First-principles data

When gold-197 Mössbauer spectra of Au4CaGe2 (space group C2/m) is calculated with DFT (r2SCAN), the Mössbauer quadrupole splitting of gold is -2.40 mm/s, the principal EFG component V_zz at the Au site is -22.6 ×10²¹ V/m² and the asymmetry parameter η of the Au EFG tensor is 0.11. When gold-197 Mössbauer spectra of AuNbTi2N (space group P4/mmm) is calculated with DFT (r2SCAN), the Mössbauer quadrupole splitting of gold is 0.81 mm/s, the principal EFG component V_zz at the Au site is 7.63 ×10²¹ V/m² and the asymmetry parameter η of the Au EFG tensor is 0.00. When iridium-193 Mössbauer spectra of IrCoBiO6 (space group P4_2nm) is calculated with DFT (r2SCAN), the Mössbauer quadrupole splitting of iridium is -2.76 mm/s, the principal EFG component V_zz at the Ir site is -16.6 ×10²¹ V/m² and the asymmetry parameter η of the Ir EFG tensor is 0.70. We ran DFT (r2SCAN) on iridium-193 Mössbauer spectra of IrNi6W (space group Fmmm) and found that its Mössbauer quadrupole splitting of iridium is 1.17 mm/s, its principal EFG component V_zz at the Ir site is 7.14 ×10²¹ V/m² and its asymmetry parameter η of the Ir EFG tensor is 0.64. When the 193Ir Mössbauer spectrum of AgMnIrO6 (space group P-31c) is calculated with DFT (r2SCAN), the Mössbauer quadrupole splitting of iridium is 0.27 mm/s, the principal EFG component V_zz at the Ir site is 1.72 ×10²¹ V/m² and the asymmetry parameter η of the Ir EFG tensor is 0.00. When gold-197 Mössbauer spectra of TiAuF6 (space group C2/m) is calculated with r2SCAN+rVV10, the Mössbauer quadrupole splitting of gold is -2.17 mm/s, the principal EFG component V_zz at the Au site is -20.4 ×10²¹ V/m² and the asymmetry parameter η of the Au EFG tensor is 0.17. We ran DFT (r2SCAN) on the 193Ir Mössbauer spectrum of Zr3IrPtAuZn3 (space group P-6) and found that its Mössbauer quadrupole splitting of iridium is 6.09 mm/s, its principal EFG component V_zz at the Ir site is 39.5 ×10²¹ V/m² and its asymmetry parameter η of the Ir EFG tensor is 0.00. When iridium-193 Mössbauer spectra of IrTaHf2 (space group P4/mmm) is calculated with DFT (r2SCAN), the Mössbauer quadrupole splitting of iridium is -2.91 mm/s, the principal EFG component V_zz at the Ir site is -18.9 ×10²¹ V/m² and the asymmetry parameter η of the Ir EFG tensor is 0.00. We ran DFT (r2SCAN) on iridium-193 Mössbauer spectra of Zn7IrSr2 (space group P-4m2) and found that its Mössbauer quadrupole splitting of iridium is -0.72 mm/s, its principal EFG component V_zz at the Ir site is -4.65 ×10²¹ V/m² and its asymmetry parameter η of the Ir EFG tensor is 0.00. We ran r2SCAN+rVV10 on the 197Au Mössbauer spectrum of Rb4AgAuP2 (space group C2/m) and found that its Mössbauer quadrupole splitting of gold is -6.19 mm/s, its principal EFG component V_zz at the Au site is -58.2 ×10²¹ V/m² and its asymmetry parameter η of the Au EFG tensor is 0.09. When iridium-193 Mössbauer spectra of IrSc2 (space group Fd-3m) is calculated with DFT (r2SCAN), the Mössbauer quadrupole splitting of iridium is 0.23 mm/s, the principal EFG component V_zz at the Ir site is 1.46 ×10²¹ V/m² and the asymmetry parameter η of the Ir EFG tensor is 0.00. We ran r2SCAN+rVV10 on gold-197 Mössbauer spectra of AuAg2PSe4 (space group I-4) and found that its Mössbauer quadrupole splitting of gold is -0.42 mm/s, its principal EFG component V_zz at the Au site is -3.93 ×10²¹ V/m² and its asymmetry parameter η of the Au EFG tensor is 0.00. When iridium-193 Mössbauer spectra of ZnIrTi4 (space group C2/m) is calculated with DFT (r2SCAN), the Mössbauer quadrupole splitting of iridium is -1.66 mm/s, the principal EFG component V_zz at the Ir site is -10.7 ×10²¹ V/m² and the asymmetry parameter η of the Ir EFG tensor is 0.00. When gold-197 Mössbauer spectra of Au2La2Sb (space group P4/mbm) is calculated with r2SCAN+rVV10, the Mössbauer quadrupole splitting of gold is 1.44 mm/s, the principal EFG component V_zz at the Au site is 12.4 ×10²¹ V/m² and the asymmetry parameter η of the Au EFG tensor is 0.76. We ran DFT (r2SCAN) on gold-197 Mössbauer spectra of AuK2 (space group I4/mcm) and found that its Mössbauer quadrupole splitting of gold is -0.01 mm/s, its principal EFG component V_zz at the Au site is -0.066 ×10²¹ V/m² and its asymmetry parameter η of the Au EFG tensor is 0.00. We ran r2SCAN+rVV10 on gold-197 Mössbauer spectra of BiAuCa (space group P6_3mc) and found that its Mössbauer quadrupole splitting of gold is 0.57 mm/s, its principal EFG component V_zz at the Au site is 5.41 ×10²¹ V/m² and its asymmetry parameter η of the Au EFG tensor is 0.00.